Relaxed structures from a DFT study of interstitial Na at the perfect screw dislocation in ZnTe (F-43m)

They can include metastable forms and reference structures, such as a clean host or a free molecule. Learned potentials proposed many of the starting structures, and made any amorphous part.

The defect in the dipole's cell (NaTe288Zn288, charge -2, net moment 0.9 μB), relaxed in r2SCAN:
577
Lattice="22.9788 -21.1906 2.1604 22.2197 21.1906 -2.162 0 0 17.2967" pbc="T T T"
Zn 32.451 11.049 -1.071
Te 29.935 10.211 -0.866
Te 14.901 10.073 -0.822
Te 27.459 6.644 -0.658
Zn 14.913 7.423 -0.734
Zn 17.398 10.965 -0.661
Zn 24.915 11.043 -0.658
Zn 27.398 14.594 -0.693
Te 19.938 6.576 -0.562
Te 22.419 10.138 -0.601
Te 17.389 13.612 -0.624
Te 24.902 13.694 -0.582
Zn 22.43 7.487 -0.548
Zn 19.878 14.519 -0.536
Zn 19.962 3.926 -0.382
Te 19.847 17.166 -0.371
Zn 22.326 18.085 -0.36
Te 22.227 20.727 -0.066
Zn 43.943 0.425 -0.03
Zn 25.079 0.464 0.001
Zn 17.648 0.373 0.052
Te 15.209 -0.558 0.162
Zn 22.705 -3.105 0.335
Te 6.112 3.157 0.34
Te 27.697 -3.982 0.455
Zn 38.759 3.884 0.455
Zn 15.228 -3.17 0.561
Zn 30.19 -3.077 0.553
Zn 32.09 0.679 0.576
Te 36.27 2.975 0.647
Zn 8.566 4.096 0.636
Te 8.602 6.721 0.768
Te 32.83 -7.509 0.928
Zn 33.727 7.501 0.922
Zn 12.741 -6.661 0.95
Te 12.738 -4.03 0.965
Zn 11.135 7.49 1.139
Te 11.126 10.137 1.056
Te 33.721 10.157 1.05
Te 10.223 -7.489 1.22
Zn 31.264 4.088 1.247
Te 31.201 6.731 1.213
Zn 35.337 -6.668 1.29
Zn 13.641 10.967 1.308
Zn 28.678 11.086 1.33
Te 35.313 -4.023 1.382
Te 13.688 2.942 1.41
Te 28.671 13.736 1.44
Zn 7.664 -3.076 1.527
Te 16.171 6.525 1.461
Zn 26.199 7.526 1.506
Te 18.66 10.09 1.511
Te 26.182 10.181 1.488
Zn 16.128 14.5 1.529
Zn 16.172 3.861 1.639
Te 23.701 6.626 1.617
Zn 18.663 7.436 1.578
Zn 21.152 10.999 1.56
Te 21.143 13.65 1.615
Zn 23.633 14.561 1.597
Te 5.151 -3.943 1.66
Zn 37.805 -3.162 1.697
Te 28.784 3.106 1.671
Te 21.249 3.061 1.81
Zn 23.735 3.976 1.792
Te 23.6 17.209 1.77
Te 7.424 -0.412 1.959
Te 37.688 -0.527 2.077
Zn 40.168 0.387 2.145
Zn 2.466 0.473 2.084
Te 18.909 -0.508 2.236
Te 26.275 -0.427 2.22
Zn 13.817 0.312 2.228
Zn 21.364 0.424 2.167
Zn 28.757 0.444 2.168
Te 21.625 -18.127 2.447
Zn 24.097 -17.2 2.441
Zn 9.701 0.687 2.387
Te 23.962 -3.984 2.526
Zn 18.965 -3.148 2.532
Zn 4.848 4.045 2.514
Te 24.073 -14.555 2.627
Zn 26.446 -3.055 2.569
Te 40.085 3.024 2.555
Zn 19.036 -13.745 2.692
Zn 26.556 -13.636 2.696
Zn 21.521 -10.187 2.718
Te 21.513 -7.54 2.693
Zn 24.001 -6.626 2.684
Te 16.492 -4.06 2.712
Te 16.545 -14.644 2.808
Te 19.033 -11.094 2.787
Te 26.556 -10.991 2.756
Te 29.052 -7.44 2.829
Zn 16.504 -6.696 2.818
Te 31.544 -3.892 2.827
Te 9.872 3.248 2.824
Zn 29.052 -10.084 2.897
Zn 32.276 0.892 2.87
Zn 35.037 3.992 2.927
Zn 14.011 -10.196 3
Zn 31.561 -6.544 3.018
Te 35.031 6.645 3.036
Te 14.005 -7.554 3.077
Zn 11.498 -3.079 3.161
Zn 32.457 11.055 3.256
Zn 8.964 -6.575 3.43
Te 12.4 6.579 3.353
Zn 29.944 7.574 3.415
Te 36.616 -7.581 3.458
Zn 34.018 -3.075 3.521
Te 11.634 -0.489 3.453
Te 32.505 3.447 3.457
Zn 12.441 3.925 3.463
Te 14.905 10.073 3.494
Te 29.939 10.221 3.468
Te 8.97 -3.919 3.62
Zn 14.916 7.424 3.585
Zn 27.398 14.6 3.635
Te 27.456 6.667 3.663
Te 22.419 10.141 3.721
Zn 17.399 10.968 3.658
Zn 24.913 11.05 3.66
Te 17.392 13.617 3.692
Te 24.9 13.7 3.74
Te 39.086 -4.047 3.845
Zn 27.503 4.012 3.797
Te 19.938 6.579 3.76
Zn 22.43 7.489 3.768
Zn 19.881 14.523 3.783
Zn 3.868 -3.071 3.864
Te 17.485 3.002 3.861
Zn 19.963 3.929 3.936
Te 19.853 17.17 3.946
Zn 41.564 -3.136 3.966
Te 25.003 3.114 3.972
Zn 22.332 18.087 3.96
Te 34.088 -0.479 4.226
Te 3.729 -0.425 4.201
Zn 6.17 0.543 4.174
Te 22.23 20.731 4.239
Te 41.463 -0.497 4.268
Te 30.145 -0.302 4.333
Zn 36.536 0.401 4.346
Zn 43.93 0.429 4.279
Zn 25.052 0.478 4.341
Te 22.598 -0.46 4.368
Zn 17.652 0.375 4.374
Te 15.211 -0.554 4.486
Te 25.36 -18.08 4.581
Zn 20.344 -17.251 4.637
Te 20.228 -4.02 4.71
Zn 22.705 -3.099 4.661
Te 6.114 3.159 4.662
Te 20.318 -14.602 4.83
Zn 22.803 -13.687 4.798
Te 27.751 -3.904 4.773
Zn 38.831 3.924 4.779
Te 27.821 -14.506 4.859
Te 22.799 -11.039 4.875
Zn 25.289 -10.121 4.907
Te 25.286 -7.474 4.86
Zn 20.258 -6.662 4.852
Zn 15.232 -3.167 4.885
Zn 30.231 -2.922 4.861
Zn 15.31 -13.712 5.007
Zn 17.783 -10.203 4.966
Te 17.772 -7.562 4.97
Zn 27.782 -6.552 4.956
Te 36.359 3.019 4.953
Zn 8.568 4.099 4.957
Zn 30.309 -13.604 5.064
Te 15.287 -11.068 5.133
Te 30.316 -10.966 5.083
Te 8.602 6.724 5.09
Te 32.829 -7.485 5.228
Zn 32.833 -10.132 5.328
Zn 12.746 -6.658 5.275
Te 12.742 -4.027 5.291
Zn 33.748 7.512 5.259
Te 11.123 10.144 5.372
Te 33.727 10.165 5.38
Te 10.227 -7.484 5.547
Zn 11.134 7.496 5.458
Zn 35.351 -6.696 5.594
Te 35.363 -4.065 5.646
Zn 31.203 4.17 5.649
Te 31.202 6.783 5.582
Zn 13.644 10.958 5.628
Te 13.689 2.942 5.733
Zn 28.677 11.095 5.659
Te 16.172 6.527 5.784
Zn 26.183 7.552 5.818
Te 18.659 10.094 5.833
Te 26.177 10.2 5.811
Te 28.671 13.744 5.767
Zn 16.131 14.493 5.849
Zn 7.663 -3.077 5.854
Te 23.694 6.635 5.94
Zn 18.663 7.44 5.9
Zn 21.152 11.002 5.883
Te 21.141 13.653 5.939
Zn 23.632 14.561 5.924
Te 5.149 -3.938 5.985
Zn 37.831 -3.15 6.019
Te 28.74 3.189 5.999
Zn 16.172 3.863 5.961
Te 21.243 3.067 6.133
Zn 23.726 3.986 6.106
Te 23.597 17.211 6.096
Te 7.418 -0.411 6.285
Te 37.791 -0.528 6.45
Zn 2.47 0.474 6.397
Zn 28.812 0.54 6.397
Te 26.339 -0.398 6.52
Zn 21.353 0.431 6.496
Zn 40.239 0.4 6.484
Zn 33.229 0.585 6.49
Te 18.903 -0.506 6.566
Zn 13.816 0.315 6.551
Zn 9.689 0.688 6.732
Te 21.618 -18.123 6.771
Zn 24.092 -17.2 6.765
Te 23.982 -3.966 6.847
Zn 4.848 4.046 6.836
Te 24.071 -14.554 6.95
Zn 18.969 -3.145 6.861
Zn 26.465 -3.035 6.885
Te 40.098 3.031 6.897
Zn 19.057 -13.725 7.019
Zn 26.555 -13.635 7.018
Zn 21.535 -10.173 7.042
Te 21.527 -7.526 7.015
Zn 24.016 -6.612 7.005
Te 16.495 -4.056 7.039
Te 16.569 -14.615 7.133
Te 19.047 -11.078 7.112
Te 26.555 -10.99 7.078
Te 29.053 -7.442 7.146
Zn 16.508 -6.692 7.145
Te 31.562 -3.902 7.133
Te 9.871 3.249 7.148
Zn 29.05 -10.085 7.217
Zn 35.032 3.91 7.206
Zn 14.019 -10.19 7.33
Zn 31.561 -6.544 7.329
Te 14.009 -7.55 7.404
Te 35.011 6.572 7.359
Zn 11.498 -3.077 7.485
Te 32.555 2.991 7.536
Zn 32.46 11.06 7.586
Te 12.399 6.578 7.674
Te 36.622 -7.596 7.774
Zn 8.965 -6.571 7.755
Zn 34.104 -3.183 7.766
Te 11.632 -0.487 7.776
Zn 12.441 3.925 7.785
Zn 29.931 7.613 7.765
Te 14.903 10.069 7.82
Te 29.935 10.246 7.807
Te 8.971 -3.916 7.945
Zn 14.915 7.421 7.91
Te 27.435 6.725 7.989
Te 22.415 10.145 8.047
Zn 17.398 10.965 7.984
Zn 24.911 11.049 7.993
Te 17.39 13.613 8.019
Zn 27.396 14.599 7.964
Zn 27.445 4.093 8.11
Te 19.935 6.583 8.085
Zn 22.426 7.495 8.094
Te 24.898 13.7 8.068
Zn 19.878 14.521 8.111
Te 39.101 -4.057 8.166
Zn 3.866 -3.072 8.193
Te 17.48 3.005 8.185
Zn 41.575 -3.141 8.288
Te 24.985 3.12 8.295
Zn 19.957 3.933 8.258
Te 19.849 17.167 8.278
Zn 22.329 18.085 8.29
Te 34.096 -0.7 8.51
Te 3.721 -0.425 8.525
Zn 6.163 0.538 8.504
Te 41.525 -0.5 8.592
Te 30.085 -0.414 8.584
Zn 43.975 0.433 8.602
Zn 25.07 0.476 8.639
Te 22.234 20.728 8.58
Te 22.613 -0.457 8.683
Zn 36.488 0.323 8.677
Zn 17.642 0.379 8.699
Te 15.205 -0.554 8.811
Te 25.36 -18.079 8.903
Zn 20.352 -17.245 8.974
Te 20.239 -4.019 9.034
Zn 22.719 -3.1 8.987
Te 6.11 3.156 8.985
Zn 22.807 -13.687 9.125
Te 27.734 -3.949 9.091
Zn 38.771 3.888 9.114
Te 20.323 -14.599 9.159
Te 27.819 -14.505 9.182
Te 22.798 -11.041 9.201
Zn 25.287 -10.131 9.232
Te 25.278 -7.487 9.185
Zn 20.26 -6.664 9.175
Zn 15.229 -3.166 9.211
Zn 30.213 -3.013 9.188
Zn 15.291 -13.745 9.336
Zn 17.775 -10.214 9.29
Te 17.772 -7.569 9.295
Zn 27.774 -6.589 9.279
Te 36.298 2.966 9.292
Zn 8.565 4.094 9.282
Zn 30.307 -13.604 9.387
Te 30.313 -10.968 9.405
Te 8.599 6.719 9.412
Te 15.278 -11.093 9.458
Te 32.832 -7.493 9.544
Zn 32.831 -10.136 9.648
Zn 12.746 -6.656 9.602
Te 12.739 -4.026 9.616
Zn 33.748 7.479 9.575
Te 11.123 10.134 9.691
Te 33.722 10.136 9.699
Te 31.229 6.652 9.831
Zn 11.132 7.489 9.781
Te 10.227 -7.481 9.874
Zn 35.364 -6.741 9.924
Zn 31.294 4.005 9.92
Te 35.388 -4.127 9.968
Zn 13.645 10.941 9.961
Zn 28.673 11.094 10.003
Te 13.686 2.944 10.059
Te 16.168 6.529 10.113
Te 26.173 10.196 10.148
Te 28.668 13.741 10.099
Zn 7.662 -3.075 10.179
Zn 28.507 0.675 10.234
Zn 18.661 7.438 10.228
Zn 26.178 7.546 10.177
Te 18.655 10.092 10.161
Zn 21.148 11.001 10.211
Zn 16.129 14.482 10.181
Te 5.148 -3.939 10.312
Zn 37.837 -3.173 10.34
Te 28.723 3.25 10.279
Zn 16.17 3.865 10.289
Te 23.687 6.638 10.268
Te 21.137 13.651 10.267
Zn 23.628 14.56 10.251
Zn 23.708 3.992 10.43
Te 23.595 17.209 10.425
Te 21.233 3.065 10.455
Te 7.419 -0.411 10.61
Na 32.12 0.505 10.592
Te 37.857 -0.544 10.744
Zn 2.472 0.47 10.732
Zn 21.351 0.429 10.811
Zn 40.286 0.4 10.786
Te 18.9 -0.509 10.882
Te 26.289 -0.443 10.878
Zn 13.813 0.314 10.877
Zn 9.695 0.688 11.042
Te 21.631 -18.122 11.1
Zn 24.101 -17.196 11.091
Te 23.991 -3.974 11.178
Zn 18.964 -3.149 11.18
Zn 26.499 -3.097 11.23
Te 40.091 3.027 11.217
Zn 4.849 4.04 11.163
Te 24.075 -14.552 11.276
Zn 19.041 -13.739 11.343
Zn 26.558 -13.635 11.344
Te 21.523 -7.533 11.341
Zn 24.013 -6.621 11.333
Te 19.038 -11.089 11.436
Te 26.557 -10.991 11.403
Zn 21.527 -10.181 11.366
Te 16.491 -4.062 11.36
Te 16.552 -14.641 11.461
Zn 29.053 -10.088 11.543
Te 29.058 -7.446 11.471
Zn 16.503 -6.699 11.467
Te 31.575 -3.911 11.472
Te 9.87 3.248 11.473
Zn 31.57 -6.552 11.648
Zn 34.984 3.915 11.573
Zn 14.01 -10.205 11.651
Te 14.005 -7.561 11.726
Te 35.012 6.582 11.691
Zn 11.496 -3.078 11.811
Zn 32.452 11.036 11.903
Te 32.508 3.129 12.024
Te 12.397 6.58 12
Te 36.624 -7.616 12.114
Zn 8.963 -6.575 12.083
Zn 34.13 -3.184 12.074
Te 11.63 -0.489 12.104
Zn 12.439 3.927 12.113
Zn 29.967 7.51 12.056
Te 29.944 10.171 12.109
Zn 14.913 7.423 12.242
Te 14.899 10.072 12.159
Te 8.968 -3.919 12.271
Te 34.294 -0.601 12.339
Te 27.451 6.661 12.317
Zn 17.396 10.963 12.313
Zn 24.907 11.048 12.324
Zn 27.392 14.602 12.29
Te 19.933 6.579 12.412
Zn 22.423 7.49 12.428
Te 22.413 10.141 12.374
Te 17.386 13.61 12.352
Te 24.896 13.698 12.395
Zn 19.874 14.519 12.439
Te 39.094 -4.068 12.501
Zn 3.862 -3.071 12.518
Te 17.481 3.001 12.511
Zn 27.448 4.013 12.504
Zn 41.565 -3.144 12.621
Te 24.965 3.116 12.615
Zn 19.959 3.928 12.591
Te 19.844 17.165 12.608
Zn 22.323 18.084 12.617
Zn 6.166 0.541 12.828
Te 41.501 -0.504 12.936
Te 3.724 -0.426 12.856
Zn 43.957 0.425 12.94
Te 22.227 20.726 12.912
Te 22.588 -0.468 13.001
Zn 17.647 0.374 13.023
Zn 36.598 0.351 12.983
Zn 25.029 0.495 12.992
Te 15.207 -0.558 13.134
Te 25.362 -18.083 13.23
Zn 20.344 -17.246 13.293
Zn 22.705 -3.109 13.308
Te 30.403 -0.455 13.3
Te 6.113 3.158 13.313
Zn 22.803 -13.688 13.448
Te 20.227 -4.026 13.355
Te 27.789 -3.932 13.438
Zn 38.769 3.893 13.437
Te 20.319 -14.6 13.482
Te 27.819 -14.512 13.507
Te 22.796 -11.042 13.525
Te 25.285 -7.484 13.51
Zn 20.252 -6.67 13.498
Zn 15.227 -3.171 13.533
Zn 17.771 -10.217 13.615
Zn 25.287 -10.129 13.555
Te 17.766 -7.574 13.618
Zn 27.785 -6.576 13.602
Zn 30.319 -3.059 13.615
Te 36.302 2.969 13.627
Zn 8.568 4.097 13.607
Zn 15.285 -13.742 13.66
Zn 30.307 -13.612 13.711
Te 30.312 -10.978 13.729
Te 8.6 6.722 13.74
Te 15.275 -11.092 13.782
Te 32.826 -7.513 13.869
Zn 12.74 -6.667 13.923
Te 12.737 -4.035 13.938
Zn 33.722 7.471 13.9
Zn 32.832 -10.153 13.969
Te 11.119 10.141 14.024
Te 33.714 10.131 14.026
Zn 11.133 7.494 14.108
Te 10.223 -7.501 14.194
Zn 35.351 -6.739 14.246
Zn 31.228 3.988 14.224
Te 31.208 6.648 14.2
Te 35.359 -4.12 14.295
Zn 13.635 10.967 14.292
Zn 28.679 11.075 14.293
Zn 32.791 -0.318 14.373
Te 13.688 2.941 14.383
Te 16.17 6.525 14.438
Te 28.672 13.727 14.409
Zn 7.66 -3.077 14.504
Zn 26.194 7.524 14.495
Te 18.657 10.09 14.487
Te 26.179 10.177 14.464
Zn 21.149 10.999 14.538
Zn 16.123 14.485 14.509
Te 5.146 -3.938 14.637
Te 28.727 3.1 14.623
Zn 16.172 3.861 14.614
Te 23.695 6.627 14.593
Zn 18.662 7.436 14.555
Te 21.139 13.649 14.591
Zn 23.629 14.559 14.576
Zn 37.814 -3.192 14.667
Te 23.596 17.208 14.748
Te 21.242 3.059 14.785
Zn 23.724 3.98 14.78
Te 7.418 -0.412 14.936
Te 37.804 -0.562 15.103
Te 26.28 -0.441 15.144
Zn 21.354 0.421 15.145
Zn 28.742 0.448 15.066
Zn 40.245 0.388 15.136
Zn 2.466 0.471 15.057
Te 18.901 -0.512 15.21
Zn 13.816 0.313 15.202
Te 21.621 -18.127 15.422
Zn 24.093 -17.204 15.415
Zn 9.691 0.687 15.377
Te 23.968 -3.988 15.494
Zn 18.962 -3.152 15.505
Zn 26.456 -3.078 15.53
Te 40.082 3.02 15.541
Zn 4.848 4.043 15.487
Te 24.068 -14.561 15.599
Zn 19.038 -13.741 15.667
Zn 26.552 -13.648 15.667
Te 26.545 -11.006 15.727
Zn 21.523 -10.186 15.69
Te 21.515 -7.54 15.663
Zn 24.004 -6.632 15.653
Te 16.488 -4.065 15.685
Te 16.549 -14.639 15.785
Te 19.033 -11.092 15.76
Te 29.035 -7.476 15.801
Zn 16.498 -6.703 15.792
Te 31.562 -4.028 15.849
Te 9.871 3.247 15.798
Zn 29.041 -10.112 15.866
Zn 34.922 3.882 15.901
Zn 14.003 -10.211 15.977
Zn 31.558 -6.654 16.001
Te 34.982 6.556 16.014
Te 14 -7.566 16.051
Zn 11.496 -3.08 16.131
Te 12.397 6.579 16.325
Zn 8.962 -6.579 16.399
Zn 34.073 -3.27 16.417
Te 11.631 -0.491 16.426
Te 32.434 3.046 16.361
Zn 12.44 3.925 16.435
Zn 29.942 7.566 16.374
Te 36.605 -7.582 16.454
Te 8.97 -3.923 16.591
Te 34.019 -0.668 16.637
Te 39.076 -4.064 16.833
Zn 3.864 -3.071 16.843
Te 17.484 3 16.836
Zn 27.511 3.983 16.813
Zn 41.553 -3.145 16.946
Te 25.005 3.103 16.947
Te 3.723 -0.426 17.18
Zn 36.405 0.373 17.224
Zn 6.164 0.539 17.154
Te 22.611 -0.465 17.329
Te 29.819 -0.519 17.299
Te 41.482 -0.507 17.272
Te 25.361 -18.082 17.553
Zn 20.339 -17.254 17.618
Te 20.226 -4.028 17.679
Te 20.314 -14.608 17.805
Te 27.819 -14.508 17.832
Zn 22.798 -13.698 17.773
Te 22.787 -11.053 17.849
Te 25.259 -7.507 17.835
Zn 20.25 -6.672 17.823
Zn 17.763 -10.224 17.939
Zn 25.276 -10.147 17.881
Te 17.763 -7.579 17.942
Zn 27.752 -6.612 17.931
Zn 15.264 -13.763 17.982
Zn 30.307 -13.607 18.039
Te 15.266 -11.107 18.106
Te 30.313 -10.971 18.058
Zn 32.836 -10.152 18.312
